DFT results

Within DFT-HSE06, a neutral N_{i} center in trigonal YPt2Al3 [P-3m1] (54-atom cell) is found to have a density of states N(E) averaged over approximately EF ± 0.4 eV of 0.276 states/eV per atom.
A neutral V_{Mg} center in cubic MgHfNi4 [F-43m] (24-atom cell) was studied in DFT-HSE06, where its density of states N(E) averaged over approximately EF ± 0.4 eV equals 0.474 states/eV per atom.
Within DFT-HSE06, a neutral W_{Ta} center (site 1 of 3) in tetragonal Ta5W3 [P4/mmm] (32-atom cell) is found to have a density of states N(E) averaged over approximately EF ± 0.4 eV of 0.729 states/eV per atom.
Within rev-vdW-DF2, a S_{Br} center in orthorhombic Zr2BrCl5 [Amm2] (1 in 4) is found to have a density of states N(E) averaged over approximately EF ± 0.4 eV of 0.307 states/eV per atom.
A neutral V_{Ce} center in tetragonal CeRu2P2 [I4/mmm] (25-atom cell) was studied in DFT-r2SCAN, where its density of states N(E) averaged over approximately EF ± 0.4 eV equals 0.703 states/eV per atom, its electron spin polarization in an energy window around EF equals 39.05 %, its total magnetic moment per cell equals 2.941 μ_B and its max. atomic spin moment ms equals 0.725 μ_B.
Within vdW-DF-cx, a neutral Zn_{Pt} center (4-fold site) in tetragonal Ba2Pt3PdZn4 [P-4m2] (30-atom cell) is found to have a density of states N(E) averaged over approximately EF ± 0.4 eV of 0.367 states/eV per atom.
Within DFT-r2SCAN, a Sn_{In} center in hexagonal Pd2InGa [P6_3/mmc] (1 in 8) is found to have a density of states N(E) averaged over approximately EF ± 0.4 eV of 0.269 states/eV per atom.
hexagonal Mg3YZn3 [P6_3/m] was studied in DFT-r2SCAN, where its density of states N(E) averaged over approximately EF ± 0.4 eV equals 0.352 states/eV per atom.